| Compound | Symmetry | Theory | Remark | Mixing enthalpy with respect to P2/m Fe3Ni5 and P2/m Fe3Au5 [meV atom⁻¹] |
|---|---|---|---|---|
| Fe3Ni2Au3 | P2/m | DFT (LDA) | doubtful: the cell and its end members may not have kept one structure | 12.62 |
| Fe3Ni3Au2 | P2/m | DFT (PBEsol) | doubtful: it includes the strain energy of another functional's geometry | 76.73 |